At the r2SCAN+rVV10 level, GdPoCl in P4/nmm shows a Gd spin moment magnitude (with SOC) of 6.99 μB.